Simulation summary

| Compound | System | Functional | Remark | Electron affinity χ [eV] |
|---|---|---|---|---|
| AlGa5Se6 | 2D sheet, under an in-plane biaxial strain of +0.75% | GGA-PBE | doubtful | 4.0 |
| ZrPtS2Se2 | sheet | GGA-PBEsol | doubtful | 5.2 |
| MoSTe | sheet | HSE06@PBE | doubtful | 3.0 |
| BiTeCl | 2D sheet, uniaxial Δa/a0 = +0.8%, with a the shortest lattice vector | SCAN | doubtful | 4.1 |
| SnGeO4 | 2D sheet, uniaxial Δa/a0 = +1.6%, with a the shortest lattice vector | rSCAN | - | 5.5 |
| GeSb2Te4 | 2D sheet | LAK | doubtful | 4.1 |
| CrGeTe3 | 2D sheet, under an in-plane biaxial strain of +1.2% | r²SCAN | - | 4.6 |
| Ti2N2FBr | 2D sheet, under an in-plane biaxial strain of +1% | RPBE | doubtful | 5.8 |